crystal & theory & remark & rate per path of exchange with a surface atom (25 °C) [s⁻¹] & rate per path of exchange with a surface atom (100 °C) [s⁻¹] & rate per path of exchange with a surface atom (250 °C) [s⁻¹] & rate per path of exchange with a surface atom (400 °C) [s⁻¹] \\
\hline
single W adatom on the Cu_0.75Zn_0.25 top layer of Cu(100) & transition-state theory on RPBE with r2SCAN+rVV10's prefactor & not checked against measurements; the adatom is metastable, as it's lower once it enters or rearranges the surface; functionals disagree on its spin; the added element's arrangement is assumed; the prefactor is assumed, and may be tenfold off & 1.1e+06 & 2.1e+07 & 6.1e+08 & 3.9e+09 \\